Simulation summary

Calculations on Bi substituting for As in InAs in Imm2 (under +3% of biaxial strain in the (110) plane, 1 in 16) with DFT-PBE yield a lattice constant a of 4.325 Å, a lattice constant b of 4.496 Å, a lattice constant c of 6.359 Å, a mean distance from the doped site to its 4 nearest neighbours of 2.904 Å and a change in volume per atom of 0.975 %.

With DFT-r2SCAN, we obtain for a film with its surfaces parallel to the (0001) planes of Ti (ca. 9 Å thick, outermost titanium exchanged for tantalum) a density of states within about 0.2 eV of the Fermi level of 1.687 states/eV per atom.

Calculations on the cubic AlP(110) surface (7.7 Å thick layer) with DFT-r2SCAN (remark: doubtful: it includes the strain energy of another functional's geometry) yield a surface energy of 1.04 J/m2.

With DFT-PBE, we obtain for a Ga_{Sn} center in a sheet of ZrSnS₄ (25% Ga doping) a height between the outermost atoms of 3.340 Å, a mean distance from the doped site to its 6 nearest neighbours of 2.606 Å and a change in area per atom of -1.302 %.

With DFT-PBEsol, we obtain for perovskite MgGeO₃ an electron effective mass of 0.38 m_e.

Calculations on a Sb_{S} center in a sheet of InS (12.5% Sb doping) with DFT-HSE06 yield a calculated widest gap near the Fermi level of 1.620 eV, a net spin moment of the cell of 1 μB and a largest spin moment on one atom of 0.259 μB.

With DFT-PBEsol, we obtain for Tl₃AsSe₃ in #160 a formation energy of -0.26 eV/atom.

Calculations on a 2D sheet of WCTe in #36 (1 layer thick) with PBE+D3(BJ) yield a calculated band gap of 0.00 eV.

Calculations on W₄SeS₇ in #160 with PBE+D3(BJ) yield a volume of 17.7 Å³/atom.

With r2SCAN+D3(BJ)-ATM, we obtain for Zr4S5O3 in Pm (remark: doubtful: the cell and its end members may not have kept one structure) an energy of mixing from ZrO2 and ZrS2 in the Pnma structure of 101.3 meV/atom.

With vdW-DF-C09, we obtain for S substituting for Se (5-fold site) in wilkmanite (Ni3Se4) in C2/m (12.5% S) a density of states within about 0.4 eV of the Fermi level of 0.647 states/eV per atom.

With GLLB-SC, we obtain for a sheet of As4S3Se3 in Cm (1 layer) a calculated band gap of 1.57 eV. Measurements on bulk As4S3Se3 (amorphous) find an optical gap of 2.0 eV.

With r2SCAN+SOC, we obtain for a V_{Th} (q = 0) center in ThTiB₄ in #65 (24-atom cell, μi = μi(pure element)) (remark: doubtful: it includes the strain energy of another functional's geometry) a formation energy of 5.77 eV.

Calculations on a Zn_{Li} center in rock salt LiCl (1 out of 27) with SevenNet-l3i5 (machine-learned potential) yield a substitution energy of 2.08 eV.

Calculations on YTaMo₄ in #216 with MACE-MPA-0 (machine-learned potential) yield a volume of 18.3 Å³/atom.

Calculations on the YSc₂InN₄(100) surface in #139 (7.0 Å thick layer) with DFT-r2SCAN yield an electron affinity of 2.39 eV.

With DFT-PBE, we obtain for the YTaC₂(112̄0) surface in #166 (9.7 Å thick layer) a density of states within about 0.2 eV of the Fermi level of 0.253 states/eV per atom.

With MS2, we obtain for a 2D sheet of Cd₂I₃Cl in #166 (2 ML) an electron affinity of 4.09 eV.

Calculations on PtNiSi₂ in #31 with DFT-PBE yield a volume of 13.9 Å³/atom.

Calculations on the In₂BAs₃(112̄0) surface in #156 (6.0 Å thick layer) with DFT-PBEsol yield an ionization potential of 4.60 eV.

With MACE-MPA-0 (machine-learned potential), we obtain for a Hᵢ (q = 0) center in ScAl in #166 (+4.5% biaxial (111) strain, 32-atom supercell, Sc-rich conditions) a formation energy of 0.06 eV.

With revPBE, we obtain for YSc₂AlN₄ in #8 a calculated band gap of 0.39 eV.

With PET-OMat-S (machine-learned potential), we obtain for the TaAs(100) surface in #109 (8.7 Å thick layer) a surface energy of 2.23 J/m2.

Calculations on AuCu₂AsSe₄ in #111 with PET-OMat-S (machine-learned potential) yield an elastic constant C44 of 7.61 GPa and a highest zone-centre vibration of the computed cell of 194.7 cm⁻¹.

Calculations on Cd3Hg2Se2Te3 in R3m with DFT-PBEsol yield a bulk modulus of 45 GPa.

With DFT-r2SCAN, we obtain for the GaAl₂Sb₃(112̄0) surface in #156 (8.7 Å thick layer) an ionization potential of 4.97 eV.

With DFT (LDA), we obtain for the (101) surface of CuO in P42/mmc (10.2 Å film) a work function of 5.89 eV. Experimentally, CuO (C2/c) has a work function of 5.34 eV (photoemission).

Calculations on FeNiTe₂ in #164 with PET-OMat-S (machine-learned potential) yield a shear modulus (Hill average) of 44.13 GPa, a Young's modulus (Hill average) of 117.7 GPa, an elastic constant C11 of 181.8 GPa, an elastic constant C12 of 83.20 GPa, an elastic constant C13 of 87.05 GPa and an elastic constant C33 of 180.9 GPa.

With r2SCAN+D3(BJ), we obtain for a 2D sheet of VOCl in #59 (2 ML) an electron affinity of 5.54 eV.

Calculations on the (10-11) surface of Fe2O3 in R-3c (5.8 Å film) with DFT-HSE06 yield a magnetic moment of 0.93 μB/atom.

With DFT-HSE06, we obtain for the In₃GaAs₂Sb₂(010) surface in #8 (4.4 Å thick layer) a calculated smallest direct gap of 2.154 eV.

Calculations on MgZnHfSnO₆ in #146 with DFT-PBEsol yield a formation energy of -2.46 eV/atom.